Calculated properties

Crystal & Symmetry & Functional & Cell volume per atom [Å3/atom] \\
\hline
cesium lutetium telluride CsLuTe$_{2}$ & R-3m & PET-OMAD-S (machine-learned potential) & 37 \\